4H-silicon carbide, Ti_Si–H_i pair, Si_k site, net magnetic moment 0 μB when the charge is +1 and 1 μB when it is 0 | HSE06 hybrid DFT (remark: one charge is never the lowest (negative U); such values missed their lab check) | emission FWHM at 0 K for electron capture in charge state +1 0.32 eV | spectral width of the emission at T = 0 K (h⁺ capture, initial q = 0) 0.30 eV
m-hafnium dioxide, H_i–O_i pair, total magnetic moment 1 μB for q = -2 and 0 μB for q = -3, metastable configuration at q = -2 | HISS (remark: one charge is never the lowest (negative U); the pair isn't bound at some charges; such values missed their lab check) | emission FWHM at 0 K for electron capture in charge state -2 0.76 eV